When the gas-phase oxidative addition Ru(cymene) + NH3 → RuH(cymene)(NH2) (cymene: p-cymene) is calculated with PBE0-D3(BJ)//ωB97X-D3(BJ) (ωB97X-V for some structures) (remark: the same calculation in ωB97M-V missed its lab check on transition metals' reaction enthalpies), the H(products) − H(reactants) at 298 K is -169.6 kJ mol⁻¹.
We ran harmonic transition-state theory on RPBE//rev-vdW-DF2 on CH2_ad → CH_ad + H_ad on RhSi(011) (MnP-type, Si-terminated, axes b < a < c) and found that its log10 k_fwd (s⁻¹) at 200 °C is -0.9, its log10 k_fwd (s⁻¹) at 300 °C is 1.6, its log10 k_fwd (s⁻¹) at 400 °C is 3.3 and its log10 of the reverse rate coefficient in s⁻¹ per surface site at 300 °C, for unit coverages of the reacting species is 7.0.
We ran rev-vdW-DF2 on OH(ads) on Ir(111) with an initial EtCp coverage of 1.9 per nm² (periodic surface cell of 1.61 square nanometres) (remark: this method missed its lab check on clean surfaces) and found that its E_f (vs. H2O(g), H2(g)) is 0.15 eV.
We ran r²SCAN+rVV10 on the reaction [CHO2]* + Ru(EtCp)2 → EtCp* + [CHO2]Ru(EtCp) (Ru(EtCp)2 = bis(ethylcyclopentadienyl)ruthenium) at a full inhibitor layer of HCOOH (bound by HCOOH + OH* → CHO2* + H2O; 4.1 per nm²), less one molecule per cell, on amorphous SiO2 with 4.1 OH per nm² (1.45 nm² cell) (remark: not checked against measurements; from a constrained structure, not a true saddle; one patch of a glass that a learned potential made; the constraint may raise the top; the slab has a lower form) and found that its transition-state energy relative to the separated reactants is 2.73 eV and its ETS − EIS, with the adsorbed state as initial state (IS) is 3.61 eV.
When the oxidation of the Ge–Ge bond in the germanium cluster model GeH(GeH3)F–GeH3 by peracetic acid in aqueous solution (explicit solvation by 3 further H2O, 1 mol/L etchant, a pathway other than the lowest identified, oxidation proceeding in one step) is calculated with LC-ωPBE-D3(BJ)/SMD//B3LYP-D4 (remark: this method missed its lab check; ωB97M-V's barriers for Ge and SiGe are far above those from measured etch rates), the ΔG‡ at 25 °C (maximum rise in G from the reactants or any prior minimum) is 146.9 kJ mol⁻¹.
We ran r²SCAN+rVV10 on methoxo(methyl)bis(methylcyclopentadienyl)hafnium adsorbed on a full inhibitor layer of acetic acid (bound by AcOH → C2H3O2* + ½ H2; 7.4 per nm²) on bare W(110) surface (1.48 nm² periodic slab model) (remark: not checked against measurements) and found that its adsorption energy for molecular (undissociated) adsorption, negative if favourable is -0.65 eV.
When the splitting of the Si–N linkage of Si(OSiH3)3-NHSiH3 (a molecular model of silicon oxynitride) by a molecule of H3PO4 in aqueous media (3 additional explicit H₂O, etchant at 1 mol L⁻¹, associative reaction path) is calculated with ωB97M-V/C-PCM//B3LYP-D4 (remark: this method missed its lab check; the change with temperature is unreliable; ωB97M-V's Si-N barriers are far below those from measured etch rates), the log10(k_Eyring/s⁻¹) per bond at 80 °C with 1 mol/L etchant is 2.0 and the log10(k_Eyring/s⁻¹) per bond at 160 °C with 1 mol/L etchant is 1.9.
When a (320) slab of nickel monoaluminide (NiAl) (Pm-3m, cubic) (unreconstructed, vicinal to (110), most stable step-edge termination (PBEsol, mid-range chemical potentials), lowest-coordinated atom 8-fold Al, excess of 0.5 Al atoms per period relative to bulk plus terraces) is calculated with LDA on rescaled PBEsol geometries (remark: not checked against measurements), the surface energy per unit area (chemical potentials midway between the pure elements' limits) is 2.00 J/m2.
We ran r²SCAN on wz-Al0.75Sc0.25N with a cation-site Gd concentration of 4.17% (zero stress, single Al34Sc12Gd2N48 SQS, homogeneous polarization switching via the nonpolar h-BN-like phase) and found that its half of the polarisation reversal 2P_s along the c-axis is 114.5 μC cm⁻².
When I atom transfer from adsorbed NbI3 to the Si-terminated NbSi2(10-12) surface, leaving NbI2* is calculated with harmonic transition-state theory on optB88-vdW//rev-vdW-DF2 (remark: the same calculation in rev-vdW-DF2 missed its lab check on barriers; the surface itself rearranges), the log10 k_fwd (s⁻¹) at 200 °C is 10.0, the log10 k_fwd (s⁻¹) at 300 °C is 10.5, the log10 k_fwd (s⁻¹) at 400 °C is 10.8 and the log10 of the reverse rate coefficient in s⁻¹ per surface site at 300 °C, for unit coverages of the reacting species is 9.2.
We ran rev-vdW-DF2 on AlMe2Cl adsorbed on TiN(111), with a full layer of F in the places of the next N (intact molecule, surface coverage 1.08 nm^-2) (remark: not checked against measurements; an idealized termination) and found that its adsorption energy relative to ½ [AlMe2Cl]2 is 0.21 eV.
We ran RPBE-D3//r²SCAN+rVV10 on Zr(NMe2)4 adsorbed on hydroxylated monoclinic HfO2(-111), with 2.3 terminal OH, 2.3 bridging OH and 2.3 H2O per nm² (coverage 0.76 per nm², reacted: ZrC8H26N4 (with H2 from the surface, on O)) (remark: not checked against measurements; other products may be lower) and found that its adsorption energy with surface reaction, referenced to the gas-phase molecule (exothermic negative) is -2.00 eV.
When gaseous HfCl4⁻ (doublet, anion of: hafnium tetrachloride) is calculated with ωB97X-D3(BJ), the Hf–Cl distance (center to ligand) is 2.415 Å, the smallest Cl–Hf–Cl bond angle is 96 degrees and the max. bond angle Cl-Hf-Cl is 142 degrees.
We ran transition-state theory on rev-vdW-DF2//r²SCAN+rVV10 on the reaction C2H5O* + H* → EtOH at a full inhibitor layer of ethanol (bound by EtOH + OH* → C2H5O* + H2O; 3.4 per nm²) on model native oxide of W: a-WO3, 4.1 OH nm⁻² (1.46 nm² periodic slab model) (remark: r2SCAN+rVV10 missed its lab check on layers' densities and losses; may be too low, as electrons probably enter the slab's coarsely sampled conduction band; one patch of a glass that a learned potential made; the loss may only thin the layer) and found that its log10 of the site-normalized net reaction rate in s⁻¹ at 150 °C, with competing channels neglected is -3.4, its log10 of the site-normalized net reaction rate in s⁻¹ at 250 °C, with competing channels neglected is 0.8, its log10 of the site-normalized net reaction rate in s⁻¹ at 350 °C, with competing channels neglected is 3.6 and its log10 of the site-normalized net reaction rate in s⁻¹ at 450 °C, with competing channels neglected is 5.6.
We ran HSE on wz-AlN:Zn,Ti with 25% Zn and 25% Ti as percentages of all cation sites (fully relaxed Al24Zn12Ti12N48 supercell, one special quasi-random structure) (remark: the same calculation in r2SCAN+rVV10 missed its lab check) and found that its kt^2 is 7.0 %.
When gaseous ZrF4(NCMe) (name: (acetonitrile)tetrafluorozirconium) is calculated with ωB97M-V//ωB97X-D3(BJ), the C 2p character of the excess-electron orbital in the relaxed anion is 35 %, the N 2p character of the excess-electron orbital in the relaxed anion is 32 %, the C 2s character of the excess-electron orbital in the relaxed anion is 11 %, the Zr 4d character of the excess-electron orbital in the relaxed anion is 8 %, the H 1s character of the excess-electron orbital in the relaxed anion is 4 % and the fraction of the excess-electron orbital not spanned by the occupied free-atom shells at the anion equilibrium geometry is 7 %.
We ran ωB97M-V//ωB97X-D3(BJ) on the gas-phase dissociation IrCp(CO)(N2) → IrCp(CO) + N2 (remark: not checked against measurements; a ground state's spin is unsure) and found that its bond cleavage energy at 0 K is 1.28 eV.
When the band of the rock of CH3 bonded to C (mixed with the C-C stretch of CH2 bonded to C and Si; skeletal bend at Si bonded to C, two Cl and N; the higher in wavenumber of 2 such; one mode per cell) at the reacting site after the step N-H* + Si(nPr)Cl3 → N-Si(nPr)Cl2* + HCl on β-Si3N4(0001) with 6.0 NH2/nm² and 6.0 NH/nm² (slab model with a cell area of 1.5 nm²) is calculated with GGA-PBEsol (remark: not checked against measurements; the product may have lower forms; rough, from few k-points), the IR intensity per cell summed over both in-plane directions is 32 km/mol.
When Ti(CH2)(CH3)* on Si-terminated C54-TiSi2(111) is calculated with RPBE//rev-vdW-DF2 (remark: the same calculation in rev-vdW-DF2 missed its lab check), the formation energy, ΔE_form, using solid Ti, CH4 gas and H2 gas as references is 1.54 eV.
We ran ωB97M-V//ωB97X-D3(BJ) on gaseous C5HF6 (SMILES F[C]1C(F)=CC(F)(F)C1(F)F) (remark: not checked against measurements) and found that its electron affinity E(optimized neutral) − E(optimized anion) is 2.14 eV.
We ran PBEsol ΔSCF on r²SCAN+rVV10 geometries on a C atom (in CH3S; bonded to 3 H and S) of reacted MeSH (split into CH3S (on Ru) and H (on Ru)) on bare Ru(0001) (coverage 0.99 per nm²) (remark: not checked against measurements; other products may be lower) and found that its core-level C 1s binding-energy shift (relative to C bonded to 3 H and S in gaseous MeSH, after adding the adsorbate-free surface's work function) is -1.58 eV.
When the ligand transfer F* + SOCl2 → Cl* + SOFCl, which hands Cl to a top In atom (originally bonded to 3 O and 3 F) on bixbyite-structure In2O3(111) fluorinated to 3.4 F per nm² (in-plane supercell area: 1.78 nm2) is calculated with rev-vdW-DF2//r²SCAN+rVV10 (remark: r2SCAN+rVV10 missed its lab check on barriers; a higher saddle may lie on the way; the barrier may be largely the molecule's release from another site; the product has a lower form), the overall activation energy with desorption included, taken as the largest climb from any state to a later one is 1.79 eV.
We ran RPBE on the jump of one host Al atom into a neighboring Al vacancy in AlAu (P21/m, monoclinic) (atom moves 3.43 Å from the 2e aluminum site lying 2.59 Å from its nearest neighbor, gold, to a symmetry-related site, a shift of (0, -1, 0) in direct coordinates, unit cell with β = 92°) (remark: not checked against measurements) and found that its forward hop barrier is 0.62 eV.
When the I⁻ + SnI2⁺ (rearranged) ion-pair channel of gas-phase SnI3 under electron impact is calculated with B2GP-PLYP-D3(BJ)//ωB97X-D3(BJ) (remark: not checked against measurements), the thermochemical threshold Eth(0 K) is 6.77 eV.